| formula | system | functional | remark | binding energy (positive if bound) relative to interstitial F 5.2 Å into the amorphous SiO2 (Fermi level at the VBM of Si) [eV] | binding energy (positive if bound) relative to interstitial F 5.2 Å into the amorphous SiO2 (Fermi level at mid-gap of Si) [eV] | binding energy (positive if bound) relative to interstitial F 5.2 Å into the amorphous SiO2 (Fermi level at the CBM of Si) [eV] |
|---|---|---|---|---|---|---|
| O dangling bond (backed by one Si) with added F near the interface of SiO2 on Si(001) (model 3) | in the amorphous SiO$_2$, 5.4 Å away from interface 1 | HSE | one site in one model; the site was built around H, so may be tight; a lower structure may be missing; the passivant doesn't stay bonded at the defect; the defect moves or rebonds away from this site; not checked against measurements | -0.12 | -0.69 | -1.25 |